DFT results

- YScAu4Zn2 [R-3m, rhombohedral]: r2SCAN unscreened plasma frequency 5.87 eV, Fermi velocity v_F (rms) 7.57 ×10⁵ m/s, resistivity–mean free path product (ρλ) 11.5 ×10⁻¹⁶ Ω m², minimum unscreened plasma frequency 4.80 eV, ω_p,max 6.34 eV, resistivity × MFP along the best axis 10.1 ×10⁻¹⁶ Ω m²
- CaLaAgFeO6 [Pc]: r²SCAN+U electron effective mass 2.30 mₑ
- Cu3RuS4 [I-42m, tetragonal]: r2SCAN imaginary dielectric function ε_2 (interband only) at 3 eV 3.7, imaginary dielectric function ε_2 (interband only) at 5 eV 2.2
- V6CoNi [Pm-3, cubic]: r2SCAN V 3d PDOS per atom integrated over occupied states 4.0, occupied V 3d band center relative to the Fermi level -1.97 eV, Co 3d PDOS per atom integrated over occupied states 7.8, occupied Co 3d band center relative to the Fermi level -2.37 eV, Ni 3d PDOS per atom integrated over occupied states 8.7, occupied Ni 3d band center relative to the Fermi level -2.85 eV
- MnCo2Pt8 [C2/m, monoclinic]: r2SCAN mean Bader atomic volume of manganese 9.6 Å^3, mean Bader atomic volume of cobalt 9.9 Å^3, mean Bader atomic volume of platinum 16.4 Å^3
- YMg5Au2 [Immm]: r2SCAN Y 4d contribution to N(E_F) in states per eV per Y atom 1.17, Au 5d contribution to N(E_F) in states per eV per Au atom 0.051
- LaMn3Rh4O12 [Im-3, cubic]: r²SCAN+U shifted to the HSE06 gap zero-frequency electronic refractive index 2.66, high-frequency dielectric constant 7.09, refractive index n (λ = 589 nm) 2.88, optical absorption edge at 1 μm⁻¹ (direct transitions only) 2.49 eV, computed blueshift of the absorption onset from the bandgap 0.14 eV, optical absorption edge at 10 μm⁻¹ (direct transitions only) 3.18 eV
- KNiFeF6 [P312, trigonal]: r²SCAN+U valence band effective density of states N_v at 300 K 3.9e+21 cm^-3, splitting between the top valence band and the next same-spin band 0.00 eV, energy separation between the spin-up and spin-down valence-band maxima 0.15 eV